DFT results

formula & case & method & remark & result \\
\hline
O3 adsorbed on a β-Si3N4(10-10) surface terminated with 4.5 NH2 nm⁻² and 4.5 NH nm⁻² & coverage 0.76 × 10¹⁴ cm⁻², molecular state & rev-vdW-DF2//r2SCAN+rVV10 & not checked against measurements; the gap nearly closes, so it's sensitive to the cell and method; at best metastable, as a reacted form is lower in r2SCAN+rVV10 & ΔE_ads (negative means binding) -0.79 eV \\
diamond (carbon) & (Be_C–O_C) defect complex, charge -1, spin 1/2, about Cs symmetry, nucleus: C with 4 C at 1.48 to 1.55 Å, 1.48 Å from the atom with the most spin, mean of 2 alike & DD-PBE0 on HSE06 geometries & - & ¹³C Fermi contact term a -26.4 MHz; dipolar ¹³C hyperfine coupling constant T (A∥ = a_iso + 2T) 1.10 MHz; Voronoi spin population of the atom -0.002 electrons \\